Simulation summary

amorphous Al2O3 with a Hf3Ru overlayer | r2SCAN with HSE06 band edges (remark: a learned potential made the glass; doubtful) | hole Schottky barrier 4.63 eV
amorphous ZrO2 with a MgTi overlayer | r2SCAN with HSE06 band edges (remark: a learned potential made the glass; doubtful) | hole Schottky barrier 4.34 eV
WSi3 on amorphous HfO2 | r2SCAN with HSE06 band edges (remark: a learned potential made the glass; doubtful) | hole Schottky barrier 3.98 eV
amorphous HfO2 with an Ir3Ag overlayer | r2SCAN with HSE06 band edges (remark: a learned potential made the glass; doubtful) | hole Schottky barrier 3.49 eV